Calculated properties

- Ba5PbSr2Ta4O18 (space group P-6): PBEsol (remark: doubtful: the cell and its end members may not have kept one structure) alloy formation enthalpy from the P63/m parent compounds Ba$_{3}$SrTa$_{2}$O$_{9}$ and Pb$_{3}$SrTa$_{2}$O$_{9}$ 8.152 meV per atom